Simulation summary

harmonic transition-state theory on rev-vdW-DF2 run on reaction Al(iPr-amd)(CH3)* → Al(iPr-amd)* + CH3* on Al-terminated θ-CuAl2(001), iPr-amd: N,N'-diisopropylacetamidinate (remark: this method missed its lab check on barriers) finished: log10 of the forward rate constant in s⁻¹ (200 °C) = 6.7, log10 of the forward rate constant in s⁻¹ (300 °C) = 8.1, log10 of the forward rate constant in s⁻¹ (400 °C) = 9.0, log10 of the backward rate constant in s⁻¹ (300 °C, per site at unit coverages) = 8.9
BEEF-vdW on rescaled rev-vdW-DF2 geometries run on Al in place of one Si atom in the top plane of the Mo/Si-terminated tetragonal MoSi2(110) surface (remark: the same calculation in rev-vdW-DF2 missed its lab check on pure metals) finished: substitution energy (Al taken from solid Al, Si returned to solid Si) = -0.26 eV, segregation energy (from the like site 4.5 Å deep, negative if this site is favored) = -0.43 eV
GGA-PBEsol run on hcp Ru (10-12)[1-210] symmetrical tilt grain boundary containing Mn, substituting for Ru, 2.92 solute atoms per nm² (remark: the functionals differ on the solute's moment) finished: magnetic moment of the Mn solute = 1.12 μB
ωB97M-V//ωB97X-D3(BJ) run on the reactant complex of the gas-phase abstraction Ni(dmap)2 + OH → Ni(CH3N(CH3)CHCH(CH3)O)(dmap) + H2O, doublet; dmap: 1-dimethylamino-2-propoxide (remark: not checked against measurements) finished: enthalpy at 298 K relative to the separated reactants = -136.8 kJ/mol